Calculated properties

According to HSEsol, orthorhombic AgPtLa$_{2}$Mg$_{4}$(110) (Amm2) (5.8 Å thick) (remark: doubtful: it includes the strain energy of another functional's geometry) has an E$_{surf}$ of 1.13 J/m^2.

At the PBEsol+D3(BJ) level, a neutral Au vacancy in Au2InGa2 (P63/mmc) (30-atom cell) shows a D(E) averaged from about 0.4 eV below to about 0.4 eV above E$_{F}$ of 0.371 states/eV per atom.

At the DFT-r2SCAN level, a neutral molybdenum antisite on the niobium site in tetragonal MoW$_{6}$Nb (P4/mmm) (32 atoms/cell) shows a D(E) averaged from about 0.4 eV below to about 0.4 eV above E$_{F}$ of 0.404 states/eV per atom.

At the DFT-HSE06 level, rhombohedral RhTi$_{2}$C(11$\bar{2}$0) (R$\bar{3}$m) (7.4 Å thick) shows a D(E) averaged from about 0.2 eV below to about 0.2 eV above E$_{F}$ of 0.441 states/eV per atom.

At the DFT (LDA) level, cubic NpAs(001) (Fm$\bar{3}$m) (14.3 Å thick) shows a magnetization M of 1.87 μB/atom.

According to DFT-PBEsol, cubic InRu$_{2}$Ta(110) (Fm$\bar{3}$m) (8.9 Å thick) (remark: doubtful) has a D(E) averaged from about 0.2 eV below to about 0.2 eV above E$_{F}$ of 0.619 states/eV per atom.

According to DFT-r2SCAN, rhombohedral Zr$_{3}$S$_{2}$Te$_{4}$ (R3) (remark: doubtful: it includes the strain energy of another functional's geometry) has a formation energy from the elements of -1.30 eV atom⁻¹.

According to DFT-r2SCAN, a substitutional nickel impurity at the aluminum site in Rh2O3(II)-type Al$_{2}$O$_{3}$ (1-in-16 replacement) has a cell spin magnetic moment of 1 μB and a largest on-site spin moment of 0.865 μB.

At the r²SCAN-L level, a neutral Ir vacancy in Cr2Ir (Fd-3m) (24-atom cell) shows a D(E) averaged from about 0.4 eV below to about 0.4 eV above E$_{F}$ of 0.829 states/eV per atom.

According to mBEEF, neutral interstitial copper in tetragonal CuNiYSi$_{2}$ (I$\bar{4}$m2) (25-atom cell, chemical potentials of the pure elements) (remark: doubtful: it includes the strain energy of another functional's geometry) has a formation enthalpy of 2.77 eV.

At the r²SCAN+D4+SOC level, a neutral sulfur vacancy (site 1 of 2) in triclinic Cd$_{2}$SSe (P$\bar{1}$) (36-atom cell, chemical potentials of the pure elements) (remark: doubtful: it includes the strain energy of another functional's geometry) shows a formation enthalpy of 2.78 eV.

According to DFT-PBEsol, tetragonal Ir$_{2}$MnHf$_{3}$(110) (P4/mmm) (9.2 Å thick) has a D(E) averaged from about 0.2 eV below to about 0.2 eV above E$_{F}$ of 0.621 states/eV per atom, a spin polarization near the Fermi level of -42.31 % and a largest on-site spin moment of 2.269 μB.

At the DFT (LDA) level, a two-dimensional structure of monoclinic Sb$_{2}$STe$_{2}$ (P2/m) (2L) shows an ionisation energy of 5.30 eV.

According to DFT-r2SCAN, the neutral carbon interstitial in cubic Sn$_{3}$La$_{4}$ (I$\bar{4}$3d) (28 atoms/cell) has a maximum host-atom displacement of 0.360 Å.

At the DFT-PBEsol level, tetragonal ZrHf$_{3}$O$_{8}$ (I$\bar{4}$2m) shows a volume of 10.9 Å³/atom.

At the SevenNet-l3i5 (machine-learned potential) level, rhombohedral LaYSbBi (R3m) shows an elastic stiffness constant C$_{44}$ of 39.57 GPa and a Poisson's ratio (Voigt–Reuss–Hill average) of 0.304.

At the DFT (LDA) level, rhombohedral PtU(11$\bar{2}$0) (R$\bar{3}$m) (7.1 Å thick) shows an E$_{vac}$ − E$_{F}$ of 3.93 eV.

According to DFT-r2SCAN, a neutral tellurium vacancy (site 5 of 6) in triclinic ZnHgTe$_{2}$ (P1) (24 atoms/cell) has a calculated width of the largest electronic gap close to E$_{F}$ of 1.012 eV and a calculated occupied-unoccupied gap of 1.012 eV.

At the HSE03 level, Cu3In2 (P-3m1) shows a D(E) averaged from about 0.4 eV below to about 0.4 eV above E$_{F}$ of 0.199 states/eV per atom.

According to PET-OMat-S (machine-learned potential), Pb substituting for Ga in Pd4Ga3Ge (R3) (1 in 12) has a substitution energy E$_{sub}$ of 1.57 eV.

According to DFT-r2SCAN, tetragonal Ru$_{4}$YP$_{2}$ (P4$_{2}$/mnm) has a D(E) averaged from about 0.4 eV below to about 0.4 eV above E$_{F}$ of 0.718 states/eV per atom.

According to rev-vdW-DF2, monoclinic GaIn$_{3}$Se$_{2}$S$_{2}$ (Cm) has a hole conductivity effective mass (directional harmonic mean) of 0.355 mₑ.

At the HSE06+D3(BJ) level, a substitutional arsenic impurity at the sulfur site (next to 1 Mo and 2 W) in orthorhombic MoW$_{2}$SnS$_{8}$ (Pmm2) (1-in-16 replacement) shows a D(E) averaged from about 0.4 eV below to about 0.4 eV above E$_{F}$ of 0.213 states/eV per atom.

According to DFT-r2SCAN, the (001) surface of SrSeO3 (P21/m) (12.5 Å film) has an electron affinity of 1.68 eV.

At the rev-vdW-DF2 level, monoclinic HfCu$_{2}$Sr$_{2}$Se$_{5}$(010) (C2/m) (8.0 Å thick) shows an ionisation energy of 4.75 eV.

According to DFT (LDA), rhombohedral NiCoTaSi$_{3}$(11$\bar{2}$0) (R3m) (5.8 Å thick) has a D(E) averaged from about 0.2 eV below to about 0.2 eV above E$_{F}$ of 0.443 states/eV per atom.

According to DFT-r2SCAN, triclinic TiZnO$_{3}$(010) (P$\bar{1}$) (9.7 Å thick) has a calculated E$_{g}$ of 3.62 eV. In the lab, bulk TiZnO3 (R-3) shows a band gap of 3.1 eV.

According to mBEEF, the neutral oxygen interstitial in trigonal Al$_{2}$CrHf$_{3}$C$_{2}$ (P3m1) (32-atom cell, chemical potentials of the pure elements) (remark: doubtful: it includes the strain energy of another functional's geometry) has a formation enthalpy of -4.30 eV.

According to DFT-HSE06, hexagonal RhTiAs(10$\bar{1}$0) (P$\bar{6}$2m) (22.3 Å thick) has a calculated E$_{g}$ of 0.00 eV.

At the DFT-r2SCAN level, a neutral yttrium antisite on the scandium site (site 3 of 5) in monoclinic InSc$_{5}$YN$_{7}$ (Cm) (28 atoms/cell) shows an avg. 1NN radial relaxation around the defect (+ outward, − inward) of 0.072 Å and a maximum host-atom displacement of 0.097 Å.

At the PET-OMat-S (machine-learned potential) level, monoclinic Mo$_{3}$W$_{2}$Nb$_{2}$ (C2/m) shows a modulus of rigidity (Hill average) of 94.75 GPa, an aggregate Young's modulus Y (VRH) of 251.3 GPa, a Poisson's ratio (Voigt–Reuss–Hill average) of 0.326, a longitudinal wave velocity of the polycrystalline aggregate of 5.516 km/s, a transverse sound velocity v$_{t}$ of the polycrystalline aggregate of 2.801 km/s and a Debye temperature derived from elastic moduli of 366.9 K.

At the LDA+U level, a substitutional ruthenium impurity at the germanium site in post-perovskite MgGeO$_{3}$ (1-in-6 replacement) (remark: doubtful: differences from other cells or methods may come from unequal k-meshes, smearings or other settings) shows a largest on-site spin moment of 1.320 μB.